First-principles data

| Compound | System | Theory | Remark | Mean nearest-neighbor distance of Mg [Å] | Displacement of Mg from the lattice site [Å] | Mean nearest-neighbor distance of the replaced atom in the undoped host [Å] |
|---|---|---|---|---|---|---|
| GaAlAs2:Mg (P-4m2, [Mg] = 3.4×10²⁰ cm⁻³, 3.12% of Al sites) | periodically doped ordered alloy, neutral dopants in the -42m-symmetric configuration, cell held at the pristine r2SCAN size and shape | r²SCAN | not checked against measurements | 2.538 | 0.00 | 2.454 |